SiI2(CH3)2 on the (110) surface of molybdenum by rev-vdW-DF2 (remark: this method missed its lab check on binding energies; some starts fell apart, so it may be short-lived) => harmonic free energy of adsorption at 10 Pa (200 °C) -0.23 eV, harmonic free energy of adsorption at 10 Pa (300 °C) 0.02 eV, harmonic free energy of adsorption at 10 Pa (400 °C) 0.27 eV
CH3NCO on the (10-11) surface of ruthenium by optB88-vdW//rev-vdW-DF2 (remark: the same calculation in rev-vdW-DF2 missed its lab check on binding energies) => harmonic free energy of adsorption at 10 Pa (200 °C) -0.79 eV, harmonic free energy of adsorption at 10 Pa (300 °C) -0.51 eV, harmonic free energy of adsorption at 10 Pa (400 °C) -0.24 eV
SiI4 adsorbed on the Si-terminated (112) surface of tetragonal MoSi2 by RPBE//rev-vdW-DF2 (remark: the same calculation in rev-vdW-DF2 missed its lab check on binding energies; an adsorbate has partly split; some starts fell apart, so it may be short-lived) => harmonic free energy of adsorption at 10 Pa (200 °C) 0.46 eV, harmonic free energy of adsorption at 10 Pa (300 °C) 0.71 eV, harmonic free energy of adsorption at 10 Pa (400 °C) 0.95 eV
RhF5 on the (111) surface of rhodium by RPBE//rev-vdW-DF2 (remark: the same calculation in rev-vdW-DF2 missed its lab check on binding energies) => harmonic free energy of adsorption at 10 Pa (200 °C) -1.79 eV, harmonic free energy of adsorption at 10 Pa (300 °C) -1.50 eV, harmonic free energy of adsorption at 10 Pa (400 °C) -1.22 eV